compound & space group & system & theory & calculated smallest direct gap [eV] & experiment \\
\hline
rhombohedral InBPSb & No. 160 & - & PBE+D3(BJ) & 0.535 & - \\
cubic KLaHf2O6 & No. 225 & P = 12 GPa & PBE & 2.914 & - \\
tetragonal Sr2TiN2F2 & No. 139 & P = 10 GPa & GLLB-SC & 1.419 & - \\
CaZrO3 & P3m1 & -2% biaxial strain in the (0001) plane & GW (G0W0@PBE) & 5.335 & - \\
rhombohedral ordered In1.5Al0.5O3 & No. 146 & (0001)-plane biaxial strain: +2.4% & HSE06@PBE & 2.882 & - \\
cubic Ba3WS6 & No. 225 & - & HSE06@PBE & 1.053 & - \\
Hf2PtS5Se & - & sheet & WC & 1.073 & - \\
CsCl-type potassium bromide & - & P = 4 GPa & PBEsol+SOC & 4.710 & KBr (rock salt, Fm-3m) at ambient pressure: band gap = 7.4 eV (mostly low-temperature values) \\